DFT results

Q: What does DD-PBE0 on HSE06 geometries give for the Zr-O pair (Zr_In–O_i) in bixbyite indium oxide (Ia-3) (charge 0, spin 1/2, on the In site with 6 O at a mean 2.19 Å, about C1 symmetry, nucleus: In with 6 O at 2.10 to 2.23 Å, 2.1 Å from the atom with the most spin) (remark: this charge is never the stable one; the isotropic part lacks core polarization)?
A: The isotropic ¹¹⁵In hyperfine coupling a is -64.9 MHz and the axial ¹¹⁵In hyperfine coupling b (A∥ = a + 2b) is -1.72 MHz.